transition-state theory on optB88-vdW//r²SCAN+rVV10 gives the reaction SiH2(NEt2)2 → SiH(NEt2)2* + H* (SiH2(NEt2)2 = bis(diethylamino)silane) at a full inhibitor layer of aniline (bound by aniline → C6H6N* + ½ H2; 2.0 per nm²) on clean (110) surface of tungsten (1.48 nm² cell, gas at 10 Pa) (remark: not checked against measurements; from a constrained structure, not a true saddle; with estimated vibrations) a log10 of the reverse rate constant in s⁻¹ (250 °C) of 10.1 and a log10 of the reaction probability per collision (250 °C) of 0.0.